Simulation summary

HSE06 run on orthorhombic MnFeCd (Pnma) finished: calculated band gap E_g = 0.00 eV
r²SCAN run on cubic Ni4AgSe8 (F-43m) finished: volume = 20.3 Å³/atom